LuScO3 (P63cm)
functional: G0W0 with spin-orbit coupling
calculated band gap: 5.48 eV